Calculated properties

compound	space group	functional	remark	highest Γ-point phonon frequency [cm-1]
Ta$_3$NbN$_2$	P3m1, trigonal	DFT (PBEsol)	without LO-TO splitting	584